formula	symmetry	system	theory	remark	result
beta-gallium oxide	C2/m, no. 12	Ba_Ga defect, at the 4i position with 4 O nearest neighbours at 1.85 Å on average	HSE06	a further charge may be stable; not checked against measurements	most positive thermodynamically stable charge state 2 e; lowest stable charge state -1 e
reaction cyclo[C(CH3)CH2CHCHCHCH]* → PhMe* + H* on Mo(110)	-	-	harmonic transition-state theory on RPBE//rev-vdW-DF2	-	log10(k1/s⁻¹), forward step, T = 200 °C 13.0; log10(k1/s⁻¹), forward step, T = 300 °C 13.0; log10(k1/s⁻¹), forward step, T = 400 °C 13.1; log10 of the reverse rate coefficient in s⁻¹ per surface site at 300 °C, for unit coverages of the reacting species 3.7
Rh(CH3C(O)CHC(CH2)O)(acac) adsorbed on Rh(211)	-	acac: acetylacetonate	r²SCAN+rVV10//rev-vdW-DF2	the same calculation in rev-vdW-DF2 missed its lab check; the slab's lower magnetic state isn't used	formation energy referenced to solid Rh and gas-phase CH4, H2O and H2 8.80 eV
amorphous gallium-zinc oxide (1:5 Ga:Zn)	-	O atom (bonded to 1 Ga and 2 Zn; 3.03 Å from the defect) at an O vacancy holding one H (charge +1; as H on metal; the missing O was bonded to 4 Zn; nearest metals Zn at 1.7 Å, Zn at 2.1 Å, Zn at 2.8 Å, Zn at 3.2 Å and Zn at 3.6 Å)	r2SCAN	such values missed their lab check; a learned potential made the glass; includes a lasting rearrangement of the glass	¹⁷O quadrupolar coupling constant C_Q 4.98 MHz; ηQ 0.32
amorphous In-Ga-Zn-O (In:Ga:Zn = 1:2:1)	-	Ga atom (bonded to 4 O at 1.83 to 1.89 Å) (the higher in coupling of 2 such), pristine structure from quench run 4	HSE06 on r²SCAN geometries	such values missed their lab check; a learned potential made the glass	⁷¹Ga quadrupole coupling constant (C_Q) 25.0 MHz
ruthenium monosilicide (RuSi)	Pm-3m, no. 221	Ru_Si defect	PBEsol + dilute-defect thermodynamics	not checked against measurements	effective defect formation energy in the stoichiometric compound at low temperature 4.28 eV
bare (0001) face of ruthenium	-	reaction Ru(C6H6)(chd) → C12H13Ru* + H* (by C-H scission; Ru(C6H6)(chd) = (benzene)(1,3-cyclohexadiene)ruthenium) at a full inhibitor layer of aniline (bound by aniline → C6H6N* + ½ H2; 1.9 per nm²), A = 1.57 nm², P = 10 Pa	transition-state theory on r²SCAN+rVV10	not checked against measurements; a spectator ligand has slipped on or left its metal; an unconfirmed saddle; assumes that the H is carried off; the top may be a constrained point on the way into the layer; with estimated vibrations	log10 of the net rate per site in s⁻¹ at 150 °C, for this reaction in the absence of competing ones 0.3; log10 of the net rate per site in s⁻¹ at 250 °C, for this reaction in the absence of competing ones 0.0; log10 of the net rate per site in s⁻¹ at 350 °C, for this reaction in the absence of competing ones -0.2
amorphous carbon-doped silicon oxide (SiCOH) with a methyl/Si molar ratio of one third (represented by Si30C10O55H30)	-	one Xe atom, at the limiting aperture of a single model cell, centered 1.43 Å from the closest atom of the undeformed glass, with a nearest contact of 2.93 Å from diffusant Xe to network H	r²SCAN on r²SCAN+rVV10 geometries	not checked against measurements; the glass is a bond-switching model; the top is approximate, as no saddle converged	energy barrier for permeation from the gas phase to the highest saddle point on the most favourable path through the glass 0.45 eV; percolation barrier for diffusion through the glass, measured from the deepest site 0.42 eV
the gas-phase dissociative ionization e⁻ + SiF2I → SiFI⁺ + F + 2 e⁻	-	-	ωB97M-V//ωB97X-D3(BJ)	not checked against measurements	thermodynamic threshold energy at 0 K 13.98 eV
wurtzite AlN doped with 16.7% B on the cation sites	-	(0001) film, +3% biaxial strain, one Al40B8N48 SQS, single-domain	r²SCAN+rVV10	-	clamped-ion piezoelectric constant e33 -0.33 C/m2; internal-strain term of e33 2.54 C/m2; clamped-ion component C33 of the elastic tensor 472 GPa
amorphous In-Ga-Zn oxide (In:Ga:Zn = 2:1:2)	-	O atom (bonded to 3 In and 1 Ga; 2.63 Å from the defect) at an O vacancy holding two H (charge +2; as one H on metal and a hydroxyl; the missing O was bonded to 2 In and 2 Zn; nearest metals In at 2.2 Å, In at 2.6 Å, Zn at 2.7 Å, Zn at 3.0 Å and In at 3.8 Å)	r2SCAN	not checked against measurements; a learned potential made the glass; the structure isn't a minimum in HSE06; without the cell's charged background, about 0.2 eV higher per unit of positive charge; with the core hole its sign may differ	initial-state ΔBE(O 1s) vs. the O mean in the defect-free film 0.08 eV; defect-induced initial-state shift in the O 1s binding energy of the same atom 0.01 eV
amorphous Si3N4 with 4.3 NH2 and 4.3 NH per nm²	-	reaction Ru(dmbd)(CO)3 → Ru(dmbd)(CO)2* + CO (Ru(dmbd)(CO)3 = tricarbonyl(2,3-dimethylbutadiene)ruthenium) at a full inhibitor layer of acetic acid (bound by AcOH + NH2* → C2H3O2* + NH3; 4.3 per nm²), less one molecule per cell,, 1.16 nm² cell	rev-vdW-DF2//r²SCAN+rVV10	not checked against measurements; its edge-sharing tetrahedra may be unusually reactive; one patch of a glass that a learned potential made; the separated products may be too high; the slab has a lower form	reaction energy between isolated reactants and isolated products 0.81 eV
gaseous Si(NC4H8)	-	name: (pyrrolidino)silicon	r²SCAN-D4//ωB97X-D3(BJ)	not checked against measurements	first vertical ionization energy 6.50 eV; IP_ad 6.41 eV
amorphous In-Ga-Zn oxide (In:Ga:Zn = 4:1:1)	-	In atom (neighbours O at 2.09, 2.10, 2.12, 2.16 and 2.22 Å; nearest metal Zn at 3.12 Å; 2.29 Å from the defect) at an O vacancy (charge +2; the missing O was bonded to 4 In; nearest metals In at 2.3 Å, In at 2.3 Å, In at 2.5 Å, In at 2.6 Å and Ga at 3.7 Å)	r2SCAN	not checked against measurements; a learned potential made the glass; without the cell's charged background, about 0.2 eV higher per unit of positive charge; with the core hole its sign may differ	initial-state ΔBE(In 1s) vs. the In mean in the defect-free film 0.55 eV; defect-induced initial-state shift in the In 1s binding energy of the same atom 0.87 eV
CH3CH2CF2 + F⁻ channel of DEA to gaseous CF3CH2CH3	-	parent molecule: 1,1,1-trifluoropropane	ωB97M-V//ωB97X-D3(BJ)	not checked against measurements	thermodynamic threshold energy at 0 K 2.15 eV
silica (SiO2)	P3121, no. 152	α-quartz polymorph, unconfined uniaxial compression parallel to [2-1-10]	r2SCAN	-	true stress in compression at 12% strain 10.8 GPa; true stress in compression at 14% strain 12.4 GPa; true stress in compression at 16% strain 13.7 GPa; true stress in compression at 18% strain 14.2 GPa; true stress in compression at 19% strain 14.1 GPa; true stress in compression at 20% strain 13.3 GPa
the gas-phase dissociation ZnEt(iPr) → ZnEt + iPr	-	-	PBE0-D3(BJ)//ωB97X-D3(BJ)	not checked against measurements	bond strength (BDE, 0 K) 2.42 eV
(21-30)-oriented 180° domain wall in Al0.083Ga0.917N with the wurtzite structure	-	IDB* with kinks 2.5 u.c. apart, migration step = shift of the existing kinks, one random sample, N = 216 sites	r²SCAN on r²SCAN+rVV10 geometries	not checked against measurements	domain wall energy 370 mJ/m²
H-covered Si(001)-2×1, strained by −3.0% in its plane	-	neutral Sn atom on Si's site, 2.22 nm² cell	HSE06-D3(BJ)//r²SCAN+rVV10	r2SCAN+rVV10 missed its lab check	segregation energy from the ninth atomic layer to the sixth atomic layer (negative if favourable) 0.00 eV
elementary step Al(CH3)3* + TaI5* → Al(CH3)3I* + TaI4* on Al-terminated Al3Ta(110)	-	-	RPBE//rev-vdW-DF2	this method puts whole depositions too far uphill	reaction energy for separately adsorbed reactants and products -1.06 eV
substitutional defect (CN)_Se in an unsupported 2H-MoSe2 monolayer	-	-	HSE06	-	maximum stable defect charge q_max 1 e; most negative stable charge state -1 e
(La, Al) co-substituted perovskite SrTiO3 (1 La on Sr sites and 1 Al on Ti sites per 4 formula units)	-	lowest arrangement found, (111) film at 0% biaxial strain, space group P1, pseudocubic axes a ≤ b ≤ c	LDA	not checked against measurements; for one orientation of the dopants	lattice parameter a 3.814 Å; b-axis length 3.817 Å; length of lattice vector c 3.848 Å; V_cell/Z 56.00 Å3; average inter-octahedral bond angle at the shared anions 170.1 degrees; maximum deviation of the cell angles from 90° 0.3 degrees
perovskite SrTiO3	-	(111) film clamped to the lattice of SrIrO3, space group Cc, pseudocubic axes a ≤ b ≤ c, single domain at 0 K and fixed strain	r²SCAN+rVV10 with PBEsol's Born charges and ε∞	this method missed its lab check; a very soft mode makes the permittivity uncertain normal to the film; functionals disagree over twofold along one direction; functionals disagree on how polar it is; the cell is polar, so this may be a frozen ferroelectric's response; omits the quantum motion that keeps real SrTiO3 non-polar	mean static relative permittivity 245; total (electronic + ionic) out-of-plane dielectric constant 197; a-axis static dielectric constant 168; zero-frequency dielectric constant for E ∥ b 284; static relative permittivity along the c axis 284
pristine (0001) facet of α-phase Al2O3	-	surface Al atom (bonded to 3 O, and to C of the adsorbate; 0.3 Å above the adsorbate-free surface's top heavy atom) beside intact adsorbed benzene, surface coverage 0.73 nm⁻²	PBEsol ΔSCF on r²SCAN+rVV10 geometries	-	ΔBE(Al 2p3/2) vs. the substrate peak -0.03 eV
hydroxyl-covered monoclinic HfO2(-111) with OH densities of 2.3 nm⁻² (terminal) and 2.3 nm⁻² (bridging)	-	surface Hf atom (bonded to 6 O, and to N of the adsorbate; 1.7 Å below the adsorbate-free surface's top heavy atom; one of 2 alike) beside the adsorbed product of the step O-Hf(NEtMe)3* → O-Hf(NEtMe)(NMeCHMe)* + HNEtMe (earlier: Hf(NEtMe)4 binds at O-H and loses NEtMe as HNEtMe), surface coverage 0.76 nm⁻²	PBEsol ΔSCF on r²SCAN+rVV10 geometries	its lab check passed, but had no case like this; its calibration, in a metal, may not carry over; the product may have lower forms; less sure, as electrons probably drifted into a level that the hole pulls down; less sure for a transition metal in a compound	Hf 4f7/2 binding energy (referenced to the vacuum level of the adsorbate-free surface, calibrated to one measured line) 20.79 eV
initially clean asymmetric-dimer Si(100)-p(2×2) with F added to a coverage of 8.5 × 10¹⁴ atoms/cm²	-	recoil ejection of SiF2 from the surface, 5.12 eV center-of-mass recoil of SiF2 along the outward normal, with its Si atom 1.49 Å below the highest atom and 2 Si-Si bonds to the substrate, cell area 1.18 nm², T = 0 K, one trajectory	r²SCAN molecular dynamics	may be off, as the trajectory didn't conserve energy well	restoring force on the SiF2 group at t = 543.79 fs -0.04 eV/Å
otherwise H-covered 4H-SiC(000-1)	-	reaction H(g) + F* → HF(g) (abstraction by a radical) at a surface C atom, a neighbouring C bears H, 0.98 nm² cell	HSE06-D3(BJ)//r²SCAN+rVV10	not checked against measurements	ΔE_ads of the pre-reaction complex (negative when bound) -0.03 eV; reaction energy with reactants and products at infinite separation -1.62 eV; ΔE_rxn from separated reactants to products still adsorbed on the surface -2.04 eV; ΔE for desorption of the volatile product 0.41 eV
cobalt-containing Σ = 3 (111)[1-10] symmetrical tilt (coherent twin) boundary in face-centred cubic Cu	-	dopant on Cu site, 3.01 dopant atoms/nm²	LDA + Landauer transport	the same calculation in r2SCAN missed its lab check on pure metals' clean boundaries; the solute hardly binds there; the solute's site lies off the boundary plane; the functionals differ widely on the added resistance; what a magnetic solute adds depends strongly on the functional; may not be converged	solute-induced increase in specific grain boundary resistance 0.236 fΩ m²; Sharvin-corrected specific resistance 0.261 fΩ m²; mean electron reflection probability 22.5 %; Landauer conductance per unit area 0.8644 ×10¹⁵ S/m²
surface reaction Ti(N(CH3)2)2Cl2(ads) + AlH(CH3)2(ads) → Ti(N(CH3)2)2Cl(ads) + AlH(CH3)2Cl(ads) on aluminum-terminated γ-TiAl(110)	-	-	rev-vdW-DF2	the saddle is only one stage's, and another may be higher; DFT didn't follow the whole path	d(Ti–Cl) at the transition state for the bond being cleaved 2.40 Å; Cl-Al bond length in the transition state (forming bond) 3.09 Å; TS imaginary mode frequency with a frozen slab (absolute value) 82 1/cm; Bader charge on the adsorbate in the transition state (net) -1.84 e; zero-point energy correction to the forward activation energy 0.03 eV
individual Pt atom on a free-standing 1H-MoSe2 membrane with a defect cut from its upper face by removing one Mo and three Se atoms bonded to it	-	in its adsorbed configuration, reached from the upper face	r²SCAN+rVV10	this method missed its lab check	z (mid-plane of the sheet = 0) -0.41 Å
indium arsenide (InAs)	-	vanadium-for-indium substitution, μi = μi(pure element) for every species	r²SCAN+rVV10 with HSE06 band edges	not checked against measurements	formation energy for EF in the middle of the band gap 0.61 eV; most stable charge state with the Fermi level at midgap 0.00 e
a regular Al-O bond near the interface of amorphous Al2O3 on amorphous InGaZn4O7	-	1.3 Å into the amorphous Al2O3 from interface 2, total charge 0, reaction: Al-O + H2 → Al-H + H-O	HISS	one path at one site in one model; more than one step, with one saddle converged; not checked against measurements	energy barrier from the initial state to the transition state 2.44 eV; activation energy for the reverse reaction, Ea,r 0.41 eV